DFT results

We ran MACE-MPA-0+D3(BJ) (machine-learned potential) on the neutral V$_{S}$ defect (6-fold site) in β-BiCsS$_2$ (pure-element reservoirs, 32-atom supercell) and found that its defect formation energy is 1.81 eV.

We ran SOGGA on the neutral O$_{i}$ defect in Sn$_3$Ag$_2$GeTe$_6$ (space group P$\bar{1}$, no. 2) (pure-element reservoirs, 36-atom supercell) (remark: doubtful: it includes the strain energy of another functional's geometry) and found that its defect formation energy is -1.00 eV.

We ran r²SCAN+SOC on the neutral Nb$_{Mo}$ defect in Mo$_2$WNb$_3$ (space group Cmmm, no. 65) (pure-element reservoirs, 24-atom supercell) (remark: doubtful: it includes the strain energy of another functional's geometry) and found that its defect formation energy is 0.26 eV.

We ran PBEsol on the neutral V$_{Al}$ defect (site 3 of 3) in Al$_3$Ga$_3$PAs$_5$ (space group Pm, no. 6) (pure-element reservoirs, 24-atom supercell) (remark: doubtful) and found that its defect formation energy is 3.79 eV.

When the neutral V$_{Pt}$ defect (next to 3 Ni and 9 Pt) in Ni$_2$Pt$_2$Co (space group R3m, no. 160) (pure-element reservoirs, 35-atom supercell) is calculated with SOGGA (remark: doubtful: it includes the strain energy of another functional's geometry), the defect formation energy is 1.73 eV.

When the neutral V$_{Cu}$ defect (3-fold site) in covellite CuS (space group P6$_3$/mmc, no. 194) (36-atom host supercell, S-rich regime) is calculated with TM (remark: doubtful: it includes the strain energy of another functional's geometry), the defect formation energy is 0.30 eV.

We ran PBEsol on the neutral V$_{Ti}$ defect (site 1 of 2) in Ir$_2$TaTi$_5$ (space group P$\bar{4}$m2, no. 115) (pure-element reservoirs, 32-atom supercell) and found that its defect formation energy is 2.90 eV.

We ran r²SCAN on the neutral Ca$_{As}$ defect in Ca$_3$AsP$_2$ (space group P$\bar{6}$2m, no. 189) (pure-element reservoirs, 36-atom supercell) (remark: doubtful) and found that its defect formation energy is 4.53 eV.

When the neutral V$_{Se}$ defect (site 2 of 2) in Zn$_5$Cd$_5$S$_8$Se$_2$ (space group Cm, no. 8) (pure-element reservoirs, 40-atom supercell) is calculated with LDA (remark: doubtful: it includes the strain energy of another functional's geometry), the defect formation energy is 3.30 eV.

When the neutral V$_{Sr}$ defect in InZn$_7$Sr$_2$ (space group P$\bar{4}$m2, no. 115) (pure-element reservoirs, 30-atom supercell) is calculated with r²SCAN, the defect formation energy is 3.26 eV.

We ran SOGGA on the neutral V$_{Ni}$ defect in InNiZrLi (space group F$\bar{4}$3m, no. 216) (pure-element reservoirs, 32-atom supercell) and found that its defect formation energy is 2.68 eV.

We ran r²SCAN on a neutral Ga vacancy (next to 6 Cu, 7 Ga and 1 Sc) in ScCu5Ga7 (space group C2) (26-atom cell, from the pure elements) and found that its defect formation energy is 1.19 eV.